formula	space group	case	method	median energy of optical transitions [eV]	strain energy per atom [meV per atom]	average in-plane stress (σxx + σyy)/2 (tensile > 0) [GPa]
Bi2AlS4I	C2/m	-2% biaxial strain in the (001) plane	r2SCAN	4.341	5.691	-1.705